[DFT (r2SCAN)] D513 Cu2Al3(11-20) with 16.2 O atoms per nm², deposited at random and annealed, averaged over 2 configurations, surface cell area 142 Å² (remark: not checked against measurements; a wider cell would probably scatter more): fraction of reflected electrons with conserved in-plane wavevector = 0.46, proportion of electrons scattered into another band on reflection = 0.30
[DFT (r2SCAN)] NiAl (110) face, CsCl-type, carrying 7.5 deposited hydrogen atoms per square nanometre, put down at random and annealed, averaged over 2 configurations, surface cell area 93 Å² (remark: not checked against measurements; the samples are probably one ordered structure): fraction of reflected electrons with conserved in-plane wavevector = 0.86, proportion of electrons scattered into another band on reflection = 0.11
[DFT (r2SCAN)] bcc Mo(100) with one surface Mo vacancy per cell, 159 Å² surface cell (remark: not checked against measurements; the bare face reconstructs in this cell): fraction of reflected electrons with conserved in-plane wavevector = 0.64, proportion of electrons scattered into another band on reflection = 0.42
[DFT (r2SCAN)] fcc Cu(100) under a thin melt-quenched Ta layer, layer of 26 atoms per nm², mean of 2 samples, 102 Å² surface cell (remark: not checked against measurements; a learned potential made the layer; so thin a layer can crystallize, which makes the result depend on the cell): fraction of reflected electrons with conserved in-plane wavevector = 0.22, proportion of electrons scattered into another band on reflection = 0.00